* Ru adatom on Co(10-10): RPBE (remark: the same calculation in r2SCAN+rVV10 missed its lab check on metal adatoms) adsorption energy from the free atom (negative if bound) -4.622 eV
* single Mo adatom on Cu(100) with 0.25 ML Sb substituted into the top layer: r2SCAN+rVV10 (remark: this method missed its lab check on metal adatoms; a lower site may have been missed; the adatom is metastable, as it's lower once it enters or rearranges the surface; the added element's arrangement is assumed) adsorption energy from the free atom (negative if bound) -2.276 eV
* Ir/TiN(111) (Ti-terminated, clean), single adatom: rev-vdW-DF2 (remark: the same calculation in r2SCAN+rVV10 missed its lab check on metal adatoms; the program warned about an electronic state) adsorption energy from the free atom (negative if bound) -8.297 eV
* single W adatom on Mo(110) with 0.25 ML Al substituted into the top layer: RPBE (remark: the same calculation in r2SCAN+rVV10 missed its lab check on metal adatoms; the added element's arrangement is assumed) adsorption energy from the free atom (negative if bound) -5.848 eV
* one Zn atom adsorbed on the Ta-terminated side of a clean θ-TaN(0001) slab: RPBE (remark: the same calculation in r2SCAN+rVV10 missed its lab check on metal adatoms) adsorption energy from the free atom (negative if bound) -1.399 eV
* single Cu adatom on W(110) with 0.25 ML Au substituted into the top layer: PBEsol (remark: the same calculation in r2SCAN+rVV10 missed its lab check on metal adatoms; the added element's arrangement is assumed) adsorption energy from the free atom (negative if bound) -3.903 eV
* Mo/W(2 ML)/Ta(110) (single adatom, pseudomorphic film): r2SCAN+rVV10 (remark: this method missed its lab check on metal adatoms; the added element's arrangement is assumed) adsorption energy from the free atom (negative if bound) -5.088 eV
* a single Co adatom on one layer of pseudomorphic Pt on Ru(0001): RPBE (remark: the same calculation in r2SCAN+rVV10 missed its lab check on metal adatoms; the added element's arrangement is assumed) adsorption energy from the free atom (negative if bound) -2.806 eV
* a single Ru adatom on V(110): r2SCAN+rVV10 (remark: this method missed its lab check on metal adatoms; the slab's magnetism may be an artefact) adsorption energy from the free atom (negative if bound) -6.509 eV
* single W atom adsorbed on monolayer MoTe2: PBEsol (remark: the same calculation in r2SCAN+rVV10 missed its lab check on metal adatoms; the adatom is metastable, as it's lower once it enters or rearranges the surface) adsorption energy from the free atom (negative if bound) -1.963 eV
* a single Pt adatom on Rh(100): r2SCAN+rVV10 (remark: this method missed its lab check on metal adatoms; the program warned about an electronic state) adsorption energy from the free atom (negative if bound) -5.734 eV
* C adatom on Al(111): RPBE (remark: not checked against measurements) adsorption energy from the free atom (negative if bound) -6.272 eV
* single Au adatom on bare α-quartz SiO2(0001), closed by siloxane bridges: r2SCAN+rVV10 (remark: this method missed its lab check on metal adatoms) adsorption energy from the free atom (negative if bound) -0.277 eV
* one adsorbed tungsten atom on a dimerized Si(100)-(2×1) surface whose dimer atoms each carry a single chlorine atom: rev-vdW-DF2 (remark: the same calculation in r2SCAN+rVV10 missed its lab check on metal adatoms; the adatom is metastable, as it's lower once it enters or rearranges the surface; it lies within the top layers, so is no ordinary adatom) adsorption energy from the free atom (negative if bound) -4.303 eV